monoclinic HfO2 (P21/c), interstitial N, net spin 1 μB at charge -2 and 0 μB at charge -3 by DD-r²SCAN (remark: one charge is never the lowest (negative U); the same atoms are lower as another defect) => ε(2−/3−) − E<sub>v</sub> 3.60 eV, E<sub>c</sub> − ε(2−/3−) 2.98 eV